Compound & Symmetry & System & Method & Result \\
\hline
Sc₆In₂CN & P4/mmm & 2/2 SL & MACE-MPA-0 (machine-learned potential) & enthalpy of formation -0.92 eV atom⁻¹ \\
Ba₂SbSnAs & P2₁/m & - & SevenNet-0 (machine-learned potential) & G_H 7.38 GPa; polycrystalline Young's modulus (Hill) 20.04 GPa; highest phonon frequency at q = 0 for the cell used in the calculation 170.3 1/cm; Poisson's ratio from the Hill-averaged bulk and shear moduli 0.357; polycrystalline longitudinal sound velocity 2.612 km s⁻¹; isotropic aggregate V_S 1.231 km s⁻¹ \\